Computed values

## ordered Cs2Rb0.5K0.5Bi (P-62m)
PBEsol results
D(E) averaged from about 0.4 eV below to about 0.4 eV above EF: 0.752 states/eV per atom
ΔE vs. P-6m2 order: -0.996 meV/atom

## Co3 Ir1 Ni1 (Imm2), (010)-plane biaxial strain: -1%
r2SCAN results
D(E) averaged from about 0.4 eV below to about 0.4 eV above EF: 1.033 states/eV per atom
maximum spin magnetic moment on a single atom: 2.016 μ_B
strain energy Es: 1.910 meV/atom
average in-plane normal stress (+ tensile, − compressive): -2.079 GPa